- ZrRh (Pm-3m): optB88-vdW (remark: doubtful) D(E) averaged from about 0.2 eV below to about 0.2 eV above E$_{F}$ 1.063 states/eV per atom, average electron speed at the Fermi level 4.739 10⁵ m/s
- Ta$_{2}$NbN$_{3}$ (P-6m2): PBE V/N 10.9 Å³ per atom
- ScBN2 (R-3m): HSEsol+SOC calculated bandgap 1.08 eV
- ScBiRu$_{2}$O$_{6}$ (R3): MACE-MPA-0 (machine-learned potential) V/N 12.3 Å³ per atom
- MgSnO$_{2}$ (P2$_{1}$/m), ε = +1% along [010], all other strain components zero: LAK electron effective mass m* 0.69 m_e
- WMo (Cmmm), (010) plane strained biaxially by +1.5%: PBE V/N 16.2 Å³ per atom
- CoSn (Pm-3m): r2SCAN bulk modulus K 134 GPa
- Ag5CuGaSn (Pmm2), +1.5% uniaxial strain along [100], other dimensions held: PBE nearest-neighbor distance averaged over all atoms 2.858 Å, shortest center-to-vertex distance in the Ga coordination polyhedron 2.836 Å, distance from Ga to its farthest first-shell neighbor 2.982 Å
- IrNiGeSi (Pmc2$_{1}$), -0.5% uniaxial strain parallel to [010]: PBEsol D(E) averaged from about 0.2 eV below to about 0.2 eV above E$_{F}$ 0.342 states/eV per atom, strain-induced change in total energy 0.118 meV/atom, σ (uniaxial, tension positive) -0.696 GPa
- SnMgSiGeN4 (Cm), +1% biaxial strain in the (001) plane: mBJ electron effective mass m* 0.73 m_e
- α-tungsten disilicide, +2% uniaxial strain parallel to [001]: PBE D(E) averaged from about 0.2 eV below to about 0.2 eV above E$_{F}$ 0.105 states/eV per atom
- Sc$_{2}$GaN$_{3}$ (P-3m1), (0001) plane strained biaxially by -0.5%: PBEsol lattice parameter a 3.108 Å, c lattice constant 7.510 Å, volumetric mass density 5.329 g cm⁻³, nearest-neighbor distance averaged over all atoms 2.177 Å, shortest center-to-vertex distance in the N coordination polyhedron 2.150 Å, distance from N to its farthest first-shell neighbor 2.218 Å
- TiReS2Se2 (P-6m2), -2.25% biaxial strain in the (0001) plane: PBE+D3(BJ) lattice parameter a 3.235 Å, c lattice constant 11.83 Å, volumetric mass density 7.067 g cm⁻³, nearest-neighbor distance averaged over all atoms 2.464 Å, shortest center-to-vertex distance in the Re coordination polyhedron 2.523 Å, distance from Re to its farthest first-shell neighbor 2.523 Å
- SnSiO$_{4}$ (C2), -2% uniaxial strain parallel to [001]: PBE V/N 18.4 Å³ per atom
- MgI$_{2}$O$_{6}$ (P3), (0001) plane strained biaxially by -1.6%: PBE+D3(BJ) lattice parameter a 5.498 Å, c lattice constant 4.806 Å, volumetric mass density 4.938 g cm⁻³, nearest-neighbor distance averaged over all atoms 1.866 Å, shortest center-to-vertex distance in the O coordination polyhedron 1.837 Å, distance from O to its farthest first-shell neighbor 2.070 Å
- Sn$_{4}$Si$_{4}$C$_{5}$Ge$_{3}$ (Pm), -2.25% biaxial strain in (100), no Poisson relaxation: PBEsol D(E) averaged from about 0.4 eV below to about 0.4 eV above E$_{F}$ 0.157 states/eV per atom, strain-induced change in total energy 14.96 meV/atom, average in-plane stress (σ$_{xx}$ + σ$_{yy}$)/2 (tensile > 0) -6.664 GPa
- InAlO$_{3}$ (R32): SevenNet-l3i5+D3(BJ) (machine-learned potential) V/N 10.7 Å³ per atom
- Sr$_{2}$ZrSnO$_{6}$ (P4/mmm): PBE V/N 14.2 Å³ per atom
- wurtzite ZnS (P63mc): SevenNet-0 (machine-learned potential) min. optical phonon freq. at Γ (imag. as negative) 79.33 cm-1
- In$_{3}$AlP$_{2}$As$_{2}$ (Pmm2), ordered, space group Pmm2: PBE0@PBE calculated bandgap 1.93 eV
- CrVS$_{4}$ (P-6m2): LDA D(E) averaged from about 0.2 eV below to about 0.2 eV above E$_{F}$ 0.494 states/eV per atom, largest single-site spin moment (m$_{max}$) 0.000 Bohr magnetons
- NaCsGeF$_{6}$ (F-43m): PET-MAD-S 1.6 (machine-learned potential) V/N 16.9 Å³ per atom
- WMo$_{3}$N$_{4}$ (P-6m2): SevenNet-0 (machine-learned potential) modulus of rigidity (Hill average) 106.7 GPa, VRH Young's modulus 291.5 GPa, stiffness matrix element C11 496.4 GPa, stiffness matrix element C12 314.1 GPa, stiffness matrix element C13 227.9 GPa, stiffness matrix element C33 757.6 GPa
- Co6Cu (R-3m), -1% biaxial strain in the (0001) plane: MEAM (force field) V/N 11.1 Å³ per atom
- GeSb2Se2Te2, sheet: rVV10 formation energy -0.09 eV atom⁻¹
- ZrTe2 (P-3m1), +2% biaxial strain in the (0001) plane, other dimensions held: PBE+D3(BJ) min. optical phonon freq. at Γ (imag. as negative) 100.7 cm-1
- ZnIn$_{2}$S$_{4}$ (indium zinc sulfide), two-dimensional structure, -2.4% equibiaxial in-plane strain: PBE (remark: doubtful) work function 4.09 eV
- SnSrTi$_{2}$O$_{6}$ (Amm2): revPBE V/N 14.3 Å³ per atom
- SnGe$_{3}$Si$_{2}$N$_{8}$ (Pm), (010) plane strained biaxially by +1%: LDA calculated E$_{g}$^dir 1.728 eV
- PbHgSeTe (R3m): LDA formation energy -0.31 eV atom⁻¹
- BC8 silicon, (001) plane strained biaxially by +3%: SCC-DFTB (tight binding) min. optical phonon freq. at Γ (imag. as negative) 173.0 cm-1
- NaLiC$_{2}$ (Imm2), (010) plane strained biaxially by +2%: PBE (remark: without LO-TO splitting) highest-frequency Γ mode without LO–TO splitting 1874 cm-1